{"compound": "Na3Y2TiTe6", "space_group": "No. 12", "method": "r2SCAN+rVV10", "number of electrons in occupied 4d states per Y atom": 1.9, "number of electrons in occupied 3d states per Ti atom": 2.6, "barycentre of the filled part of the Ti 3d band referenced to the valence band edge Ev [eV]": -1.65, "number of electrons in occupied 5s states per Te atom": 1.8, "barycentre of the filled part of the Te 5s band referenced to the valence band edge Ev [eV]": -10.76, "number of electrons in occupied 5p states per Te atom": 4.8}
{"compound": "La5YIn6", "space_group": "No. 71", "method": "r2SCAN", "number of electrons in occupied 5d states per La atom": 2.2, "EF-referenced center of mass of the occupied La 5d partial DOS [eV]": -1.77, "number of electrons in occupied 4f states per La atom": 0.1, "EF-referenced center of mass of the occupied La 4f partial DOS [eV]": -1.02, "number of electrons in occupied 4d states per Y atom": 2.0, "EF-referenced center of mass of the occupied Y 4d partial DOS [eV]": -1.85}
{"compound": "CuSeO4", "space_group": "Pnma", "method": "r2SCAN", "number of electrons in occupied 3d states per Cu atom": 9.2, "barycentre of the filled part of the Cu 3d band referenced to the valence band edge Ev [eV]": -2.06, "number of electrons in occupied 4p states per Se atom": 1.4, "barycentre of the filled part of the Se 4p band referenced to the valence band edge Ev [eV]": -6.54, "number of electrons in occupied 2p states per O atom": 4.9, "barycentre of the filled part of the O 2p band referenced to the valence band edge Ev [eV]": -3.57}
{"compound": "Y3RhIr2Zn2In", "space_group": "No. 38", "method": "r2SCAN", "number of electrons in occupied 3d states per Zn atom": 10, "EF-referenced center of mass of the occupied Zn 3d partial DOS [eV]": -7.18, "number of electrons in occupied 5s states per In atom": 1.2, "EF-referenced center of mass of the occupied In 5s partial DOS [eV]": -6.25, "number of electrons in occupied 5p states per In atom": 2.2, "EF-referenced center of mass of the occupied In 5p partial DOS [eV]": -3.14}
{"compound": "Zr6TiSb2", "space_group": "No. 189", "method": "r2SCAN", "number of electrons in occupied 5p states per Sb atom": 3.7, "EF-referenced center of mass of the occupied Sb 5p partial DOS [eV]": -3.65}
{"compound": "Ag4AuZn3", "space_group": "Pmm2", "method": "r2SCAN", "number of electrons in occupied 4d states per Ag atom": 9.9, "EF-referenced center of mass of the occupied Ag 4d partial DOS [eV]": -5.05, "number of electrons in occupied 5d states per Au atom": 9.8, "EF-referenced center of mass of the occupied Au 5d partial DOS [eV]": -4.68, "number of electrons in occupied 3d states per Zn atom": 10, "EF-referenced center of mass of the occupied Zn 3d partial DOS [eV]": -7.76}
{"compound": "α-UOF4", "method": "r2SCAN", "number of electrons in occupied 6d states per U atom": 1.4, "barycentre of the filled part of the U 6d band referenced to the valence band edge Ev [eV]": -3.08, "number of electrons in occupied 5f states per U atom": 2.4, "barycentre of the filled part of the U 5f band referenced to the valence band edge Ev [eV]": -1.62, "number of electrons in occupied 2p states per O atom": 4.1, "barycentre of the filled part of the O 2p band referenced to the valence band edge Ev [eV]": -1.24}
{"compound": "NiCoPd2Te6", "space_group": "No. 146", "method": "r2SCAN", "number of electrons in occupied 3d states per Ni atom": 8.8, "EF-referenced center of mass of the occupied Ni 3d partial DOS [eV]": -2.42, "number of electrons in occupied 3d states per Co atom": 7.9, "EF-referenced center of mass of the occupied Co 3d partial DOS [eV]": -1.91, "number of electrons in occupied 4d states per Pd atom": 9.2, "EF-referenced center of mass of the occupied Pd 4d partial DOS [eV]": -3.80}
{"compound": "Hf2ZrNbN", "space_group": "No. 123", "method": "r2SCAN", "number of electrons in occupied 2p states per N atom": 4.1, "EF-referenced center of mass of the occupied N 2p partial DOS [eV]": -4.97}
{"compound": "ScTiCoIr", "space_group": "No. 216", "method": "r2SCAN", "number of electrons in occupied 5d states per Ir atom": 8.0, "EF-referenced center of mass of the occupied Ir 5d partial DOS [eV]": -3.55}
{"compound": "Tl3Bi2SbSe6", "space_group": "C2/m", "method": "r2SCAN+rVV10", "number of electrons in occupied 5s states per Sb atom": 1.9, "barycentre of the filled part of the Sb 5s band referenced to the valence band edge Ev [eV]": -8.54, "number of electrons in occupied 5p states per Sb atom": 2.4, "number of electrons in occupied 4p states per Se atom": 4.5, "barycentre of the filled part of the Se 4p band referenced to the valence band edge Ev [eV]": -2.84}
{"compound": "LaPd2GeSi", "space_group": "I4mm", "method": "r2SCAN", "number of electrons in occupied 5d states per La atom": 2.1, "EF-referenced center of mass of the occupied La 5d partial DOS [eV]": -2.48, "number of electrons in occupied 4f states per La atom": 0.2, "EF-referenced center of mass of the occupied La 4f partial DOS [eV]": -2.19, "number of electrons in occupied 4d states per Pd atom": 9.2, "EF-referenced center of mass of the occupied Pd 4d partial DOS [eV]": -3.49}
{"compound": "FeV4S8", "space_group": "No. 194", "method": "r2SCAN", "number of electrons in occupied 3d states per Fe atom": 6.4, "EF-referenced center of mass of the occupied Fe 3d partial DOS [eV]": -3.16, "number of electrons in occupied 3d states per V atom": 3.9, "EF-referenced center of mass of the occupied V 3d partial DOS [eV]": -2.58, "number of electrons in occupied 3p states per S atom": 4.5, "EF-referenced center of mass of the occupied S 3p partial DOS [eV]": -3.88}
{"compound": "Mg2Ag4ZnGa2", "space_group": "No. 12", "method": "r2SCAN", "number of electrons in occupied 4p states per Ga atom": 2.7, "EF-referenced center of mass of the occupied Ga 4p partial DOS [eV]": -3.61}
{"compound": "ordered Rb0.5K1.5CrO4", "space_group": "No. 164", "method": "r2SCAN", "number of electrons in occupied 2p states per O atom": 4.8, "barycentre of the filled part of the O 2p band referenced to the valence band edge Ev [eV]": -1.63}
{"compound": "Hf2VNi2Pd2As4", "space_group": "No. 6", "method": "r2SCAN", "number of electrons in occupied 5d states per Hf atom": 3.1, "EF-referenced center of mass of the occupied Hf 5d partial DOS [eV]": -3.25, "number of electrons in occupied 3d states per V atom": 3.9, "EF-referenced center of mass of the occupied V 3d partial DOS [eV]": -1.80, "number of electrons in occupied 3d states per Ni atom": 8.9, "EF-referenced center of mass of the occupied Ni 3d partial DOS [eV]": -2.32}
{"compound": "AgScF4", "space_group": "No. 14", "method": "r2SCAN", "number of electrons in occupied 4d states per Ag atom": 9.9, "barycentre of the filled part of the Ag 4d band referenced to the valence band edge Ev [eV]": -1.13, "number of electrons in occupied 3d states per Sc atom": 1.0, "barycentre of the filled part of the Sc 3d band referenced to the valence band edge Ev [eV]": -5.30, "number of electrons in occupied 2p states per F atom": 5.6, "barycentre of the filled part of the F 2p band referenced to the valence band edge Ev [eV]": -4.53}
{"compound": "Cs8Au3Cl4F", "space_group": "No. 166", "method": "r2SCAN+rVV10", "number of electrons in occupied 5p states per Cs atom": 6.0, "barycentre of the filled part of the Cs 5p band referenced to the valence band edge Ev [eV]": -7.32, "number of electrons in occupied 5d states per Au atom": 10, "barycentre of the filled part of the Au 5d band referenced to the valence band edge Ev [eV]": -1.23, "number of electrons in occupied 3p states per Cl atom": 5.8, "barycentre of the filled part of the Cl 3p band referenced to the valence band edge Ev [eV]": -1.73}
{"compound": "CuAsO3", "space_group": "No. 51", "method": "r2SCAN+rVV10", "number of electrons in occupied 2p states per O atom": 5.0, "EF-referenced center of mass of the occupied O 2p partial DOS [eV]": -4.85}
{"compound": "TbPtGa", "space_group": "No. 62", "method": "r2SCAN", "number of electrons in occupied 4p states per Ga atom": 2.3, "EF-referenced center of mass of the occupied Ga 4p partial DOS [eV]": -2.92}
{"compound": "BaAg2AsSe4", "space_group": "No. 23", "method": "r2SCAN+rVV10", "number of electrons in occupied 4p states per As atom": 2.8, "number of electrons in occupied 4p states per Se atom": 4.7, "EF-referenced center of mass of the occupied Se 4p partial DOS [eV]": -3.25}
{"compound": "Y3NiSn7", "space_group": "No. 38", "method": "r2SCAN", "number of electrons in occupied 4d states per Y atom": 2.2, "EF-referenced center of mass of the occupied Y 4d partial DOS [eV]": -2.44, "number of electrons in occupied 3d states per Ni atom": 9.0, "EF-referenced center of mass of the occupied Ni 3d partial DOS [eV]": -2.36, "number of electrons in occupied 5s states per Sn atom": 1.4, "EF-referenced center of mass of the occupied Sn 5s partial DOS [eV]": -7.47}
{"compound": "Ba2Ca3Pt2", "space_group": "No. 12", "method": "r2SCAN", "number of electrons in occupied 5p states per Ba atom": 6.0, "EF-referenced center of mass of the occupied Ba 5p partial DOS [eV]": -14.22, "number of electrons in occupied 5d states per Pt atom": 9.5, "EF-referenced center of mass of the occupied Pt 5d partial DOS [eV]": -2.94}
{"compound": "Na3PaGe2S6", "space_group": "No. 12", "method": "r2SCAN", "number of electrons in occupied 6d states per Pa atom": 2.8, "number of electrons in occupied 5f states per Pa atom": 1.6, "barycentre of the filled part of the Pa 5f band referenced to the valence band edge Ev [eV]": -1.66, "number of electrons in occupied 4s states per Ge atom": 1.9, "barycentre of the filled part of the Ge 4s band referenced to the valence band edge Ev [eV]": -5.92, "number of electrons in occupied 4p states per Ge atom": 1.7}